Calculated properties

crystal, system, theory, remark, transition level above valence band of amorphous HfO2 (+1/0) [eV]
defect complex V_O + 2 H near the heterointerface of an amorphous HfO2 film on amorphous SiO2, "z = 5.5 Å into amorphous SiO2, with z = 0 at interface 1", r2SCAN meta-GGA, one site in one model; one charge is only metastable; the same calculation in HSE06 missed its lab check, -0.21